Computed values

According to HISS, the (001) surface of NpS₂ (space group P4/nmm, no. 129) (d_slab = 14.9 Å) (remark: doubtful: this k-mesh is coarse for a metal) has an E_vac − E_F of 5.65 eV.
According to DFT-PBEsol, the (112̄0) surface of CuSnSb (space group P3m1, no. 156) (d_slab = 10.1 Å) has an E_vac − E_F of 4.44 eV.